Q: What does r2SCAN+rVV10 give for the reaction Si2H6(g) → SiH3* + SiH3* (dissociative adsorption; SiH3 goes to the Ga atom and SiH3 to the As atom) at the two atoms of one dimer (bare Ga and bare As) on clean GaAs(001)-c(4×4)α surface (dimer in the middle position of its block, in-plane cell area 1.28 nm²)?
A: The d(Si-Ga) of the new bond, product is 2.38 Å and the d(Si-As) of the new bond, product is 2.36 Å.